Simulation summary

IrSiTe (100) [#14] (11.5 Å thin film) was studied in TASK, where its electron affinity (EA) equals 4.43 eV.
A 2D sheet of Cu₂Sb₂S₅ [#12] (2-layer slab) was studied in rVV10, where its density of states within about 0.2 eV of the Fermi energy equals 0.603 states/eV per atom.
Ni₂PtCo [#139] was studied in DFT (r2SCAN), where its density of states within about 0.4 eV of the Fermi energy equals 0.990 states/eV per atom, its spin polarization near the Fermi level equals -71.68 % and its maximum site-projected spin moment equals 2.057 Bohr magnetons.
A neutral Zr vacancy in ScHf3Zr2 [P-62m] (48-atom cell) was studied in MS-PBEl, where its density of states within about 0.4 eV of the Fermi energy equals 0.926 states/eV per atom.
Au₂MnMg [#225] was studied in DFT (r2SCAN), where its formation energy equals -0.46 eV per atom.
LuTeH [#187] was studied in vdW-DF-cx, where its G_Hill equals 58.21 GPa, its VRH-averaged elastic modulus E equals 138.1 GPa, its elastic stiffness constant C11 equals 145.1 GPa, its elastic stiffness constant C12 equals 38.73 GPa, its elastic stiffness constant C13 equals 35.81 GPa and its elastic stiffness constant C33 equals 148.2 GPa.
A neutral oxygen vacancy (V_O) (site 1 of 4) in O₂I [#14] (supercell size: 24 atoms, chemical potential limit: O-rich) was studied in HSE06+D3(BJ) (remark: doubtful: it includes the strain energy of another functional's geometry), where its formation enthalpy equals 1.36 eV.
GaAl₄Zn₃ [#166] was studied in DFT (r2SCAN) (remark: doubtful), where its elastic-constant Debye temperature TD equals 297.8 K.
PtRh₅Cr₆ (001) [#71] (11.2 Å thin film) was studied in DFT (PBEsol) (remark: doubtful), where its mean nearest-neighbour distance equals 2.589 Å, its z_max − z_min of the slab's atomic positions equals 9.394 Å and its min. internuclear distance equals 2.573 Å.
Within DFT (r2SCAN), strontium on the barium site (Sr_Ba) in InMg₆Ba₂ [#12] (1/8 substitution) is found to have a density of states within about 0.4 eV of the Fermi energy of 0.561 states/eV per atom.
AgPd₂Cr [#123] was studied in HISS (remark: doubtful: the run may have ended in a false, metastable or unconverged electronic or spin state), where its magnetization M equals 1.09 μB per atom.
Pd₃Ca₂Sb₂ (100) [#12] (9.9 Å thin film) was studied in HISS, where its density of states within about 0.2 eV of the Fermi energy equals 0.394 states/eV per atom.
Within hybrid DFT (HSE06), CuGdO₂ (112̄0) [#166] (3.6 Å thin film) is found to have a magnetization M of 1.75 μB per atom.
Sc₅SeS₅ (100) [#12] (10.9 Å thin film) was studied in r2SCAN+SOC, where its work function Φ equals 3.40 eV.
Within hybrid DFT (HSE06), tin on the aluminum site (Sn_Al) in Al₁₂Mn [#204] (1/24 substitution) (remark: doubtful: it includes the strain energy of another functional's geometry) is found to have a substitutional energy of 0.83 eV.
The (10-10) surface of CdZn2S2Se [P63mc] (6.8 Å film) was studied in DFT (r2SCAN), where its ionization energy equals 6.04 eV.